Computed values

Q: What does HSE give for Sn_C in 4H-silicon carbide (polytype 4H, h site of the C sublattice, defect charge +1, spin moment 1 μB) (remark: rough, as its electronic state depends on the k-points)?
A: The shortest Sn–Si interatomic distance is 2.28 Å, the Sn–Si stretching force constant for the nearest Si atom is 18.2 eV/Å², the distance from Sn to each of its 2nd to 4th closest Si neighbours is 2.30 Å and the Sn–Si stretching force constant for the 2nd to 4th nearest Si atoms is 15.0 eV/Å².